Calculated properties

HSE06+D3 gives a sheet of Ca2 In2 S5 (bilayer, parallel stacking, S above subsurface S) a calculated band gap of 1.79 eV.
DFT-HSE06 gives Nb1 Ni3 (P6₃/mmc) a calculated band gap of 0.00 eV.
DFT-PBEsol gives Co1 Mn1 Os2 Sn8 (P422) (superlattice period 1 + 1) a density of 10.54 g/cm³, a ⟨dNN⟩ of 2.735 angstrom, a cell parameter a of 6.452 angstrom, a lattice constant c of 5.465 angstrom, an average distance d_avg from Co to the 10 nearest atoms of 2.736 angstrom and an average distance d_avg from Mn to the 10 nearest atoms of 2.807 angstrom.
DFT-r2SCAN gives niobium(IV) sulfide (R3̄m) a D(E) averaged from about 0.4 eV below to about 0.4 eV above EF of 0.513 states/eV per atom.
WC predicts that Mg1 Mn1 Mo2 O8 (P2) (superlattice period 1 + 1) has a magnetic moment per atom of 0.42 Bohr magnetons per atom.
DFT (LDA) gives tantalum monoarsenide (I4₁md) (remark: doubtful: it includes the strain energy of another functional's geometry) a ΔEf of -0.55 eV atom⁻¹.
BLYP predicts that discandium carbide (P3̄m1) has a calculated band gap of 0.00 eV.
BEEF-vdW gives Ag1 Cd1 La1 P2 (P3m1) a volume per atom of 23.1 Å3/atom.
DFT-PBEsol predicts that Fe2Pd4CuAg (P4/mmm) (1 + 1 superlattice) has a ΔEf of -0.07 eV atom⁻¹.
DFT-HSE06 gives Mo3 Nb1 Ta2 (R3̄m) a volume per atom of 17.2 Å3/atom.
WC gives Al1 Ga1 La2 Mg2 Y2 (P4mm) (superlattice period 1 + 1) a D(E) averaged from about 0.4 eV below to about 0.4 eV above EF of 0.838 states/eV per atom.
MACE-MPA-0 (machine-learned potential) gives Co2 Rh1 Ti1 (P4/mmm) a volume per atom of 12.7 Å3/atom.
SevenNet-0 (machine-learned potential) predicts that Cu1 Mn1 Na1 Se1 Te1 (P3m1) (superlattice period 3 + 3) has a ΔEf of -0.48 eV atom⁻¹.
mTASK gives Rb2 S4 Se1 Te1 (P1) an average electron effective mass of 1.04 m_e.
MVS gives LiSmSe2 (R-3m) a magnetic moment per atom of 1.25 Bohr magnetons per atom.
rev-vdW-DF2 predicts that a sheet of neptunyl difluoride has a cell parameter a of 4.188 angstrom, a ⟨dNN⟩ of 2.033 angstrom and a thickness excluding van der Waals radii of 3.551 angstrom.
DFT (LDA) gives Ca2 Cd1 Pt2 (Immm) a D(E) averaged from about 0.4 eV below to about 0.4 eV above EF of 0.396 states/eV per atom.
DFT-PBEsol gives Co1 Cu2 Ir1 Pt2 (C2/m) (superlattice period 1 + 1) a volume per atom of 13.2 Å3/atom.
DFT-PBEsol predicts that Co1 In1 Mn2 (F4̄3m) (remark: not the ground state) has a D(E) averaged from about 0.4 eV below to about 0.4 eV above EF of 0.910 states/eV per atom, a degree of spin polarisation around EF of -36.80 % and a largest atomic spin magnetic moment of 3.337 μ_B.
DFT-PBEsol gives Nb2 Ni1 Ru1 (Pmma) (superlattice period 2 + 2) a ΔEf of -0.17 eV atom⁻¹.
DFT-r2SCAN predicts that NiPtAuZn (P4/mmm) (1 + 1 superlattice) has a D(E) averaged from about 0.4 eV below to about 0.4 eV above EF of 0.679 states/eV per atom, a degree of spin polarisation around EF of -49.38 % and a largest atomic spin magnetic moment of 0.584 μ_B.
sX-LDA predicts that a sheet of At2 Sn1 (bilayer, 180° twist, At on top of Sn) has an ionisation energy of 6.08 eV.
DFT-PBEsol gives ordered TiSe₀.₅S₀.₅ (P3̄m1) (superlattice period 4 + 4) a volume per atom of 15.3 Å3/atom.
DFT-PBEsol predicts that Fe1 Nb1 V1 (Pmmn) (superlattice period 2 + 2) has a calculated band gap of 0.00 eV.
DFT (LDA) predicts that Al1 Ca2 La2 Zn2 (R3̄m) (superlattice period 2 + 2) (remark: doubtful: it includes the strain energy of another functional's geometry) has a ΔEf of -0.11 eV atom⁻¹.
rev-vdW-DF2 gives Cr1 Mn1 S4 (P6̄m2) (superlattice period 1 + 1) a density of 4.036 g/cm³, a ⟨dNN⟩ of 2.277 angstrom, a cell parameter a of 3.049 angstrom, a lattice constant c of 12.02 angstrom, an average distance d_avg from Cr to the 6 nearest atoms of 2.289 angstrom and an average distance d_avg from Mn to the 6 nearest atoms of 2.265 angstrom.
DFT-PBEsol predicts that C1 Ga2 Ge1 Ti4 (P6̄m2) (superlattice period 2 + 2) has a volume per atom of 14.8 Å3/atom.
MACE-MPA-0 (machine-learned potential) gives Co2TeSeS2 (Pm) (1 + 1 superlattice) a ΔEf of -0.28 eV atom⁻¹.
DFT-r2SCAN gives Ca1 Cd1 O2 (P4/mmm) (superlattice period 1 + 1) a density of 5.735 g/cm³, a ⟨dNN⟩ of 2.369 angstrom, a cell parameter a of 3.358 angstrom, a lattice constant c of 4.737 angstrom, an average distance d_avg from Cd to the 6 nearest atoms of 2.373 angstrom and an average distance d_avg from Ca to the 6 nearest atoms of 2.373 angstrom.
DFT-PBEsol gives B1 C1 Mn4 (P4/mcc) (superlattice period 1 + 1) a density of 8.003 g/cm³, a ⟨dNN⟩ of 2.076 angstrom, a cell parameter a of 4.854 angstrom, a lattice constant c of 4.273 angstrom, an average distance d_avg from B to the 10 nearest atoms of 2.132 angstrom and an average distance d_avg from C to the 10 nearest atoms of 2.079 angstrom.
WC predicts that B1 Ru1 Y2 Zn1 (P4/mmm) has a D(E) averaged from about 0.4 eV below to about 0.4 eV above EF of 0.564 states/eV per atom.
rSCAN predicts that molybdenum monoboride (I4₁/amd) has a D(E) averaged from about 0.4 eV below to about 0.4 eV above EF of 0.337 states/eV per atom.